Calculated properties

ScHfRh (P4/nmm) / DFT (r2SCAN) / volume scaling exponent of the magnetic moment: 0.95 / hydrostatic bulk modulus: 116 GPa
Ca2NiPt4Sb3 (P-4m2) / DFT (r2SCAN) / volume scaling exponent of the magnetic moment: 1.65 / hydrostatic bulk modulus: 105 GPa